First-principles data

Calculations on the (110) surface of Pt2ZnSi2 (C2/m) (8.2 Å film) with optB88-vdW yield a workfunction of 4.93 eV.